Computed values

At the HSE06 level, the (110) surface of γ-CuI [F-43m] (10.5 Å film) shows a theoretical minimum direct energy gap of 2.933 eV. In experiments on bulk CuI (zincblende, F-43m), the band gap is 3.1 eV.
According to r2SCAN, a (11-20)-oriented surface of ordered Sn₀.₄Ge₀.₆Se₀.₂Te₀.₈ [R3m, no. 160] (6.4 Å thick film) has a theoretical electronic band gap of 0.7 eV.
According to SevenNet-0 (machine-learned potential), Rh₂AgZn₃ [P4/mmm, no. 123] has a bulk modulus K of 112 GPa.
At the PBEsol level, a (101)-oriented surface of AgBiOSe [P4/nmm, no. 129] (7.3 Å thick film) shows an E_vac − E_CBM of 4.5 eV.
According to N12, SiGe3S4Se4 [P1] has a CBM effective mass of 1.18 m₀.
At the r2SCAN+D3(BJ) level, a 2D sheet of Hf₂VS₃Se₃ [Cm, no. 8] (layer count 2) shows a work function φ of 6.0 eV.
According to r2SCAN, neutral V(Mo) (site 1 of 6) in ZrTaMo₁₄ [Cmmm, no. 65] (32-atom supercell) has an electronic density of states near the Fermi level (within about 0.4 eV) of 0.641 states/eV per atom.
According to r2SCAN, neutral V(W) in Ba₃WO₅Cl₂ [P2₁/m, no. 11] (supercell size: 44 atoms, reference: pure elements) has a ΔEf of 14.1 eV.
At the PBEsol+DMFT level, Be substituting for Fe (next to 4 Al and 4 Fe) in Fe3Al [Fm-3m] (1 in 24) shows a maximum PM-phase persistent d-shell moment of 2.195 μB and a largest instantaneous d-electron local moment of 2.527 μB.
According to DD-RSH-CAM, As(C) in BaNCOI [Pnma, no. 62] (1-in-8 replacement) (remark: doubtful) has a theoretical largest gap near EF of 3.150 eV.
At the PBEsol level, the (010) surface of Hg2Zn2STe3 [Cm] (6.5 Å film) shows a surface energy per unit area of 0.2 J m-2.
At the optPBE-vdW level, the (11-20) surface of Cs2NaFeH6 [P-3m1] (12.3 Å film) shows a net magnetization of 0.1 μB per atom.
According to PBEsol, In4Al2B2Sb7As [Imm2] has an average volume per atom of 28 Å3/atom.
According to PET-OMAD-S (machine-learned potential), Mg(Ag) (site 1 of 2) in Pt₃Ag₄ [R3, no. 146] (1-in-16 replacement) has a ΔE_sub of -1.6 eV.
According to HSE06, In5GaN6 [R3] has a theoretical largest gap near EF of 0.991 eV and a theoretical energy gap between occupied and unoccupied states of 0.991 eV.
At the HSE06 level, a (100)-oriented surface of AgZnVO₄ [I-4, no. 82] (10.1 Å thick film) shows an ionization potential of 8.0 eV.